r2SCAN+rVV10 predicts that β-Si3N4(0001) with surface densities of 6.0 nm⁻² NH2 and 6.0 nm⁻² NH, following replacement of 2.0 nm⁻² NH2 with Br (1.50 nm² surface cell) (remark: from a provisional projection) has an average Si-N back-bond ICOHP before surface modification (bonds that stay intact, surface Si that receives 1 added Br) of -8.21 eV and a ⟨ICOHP⟩ of intact Si–N backbonds, after modification, surface Si with 1 added Br of -8.29 eV.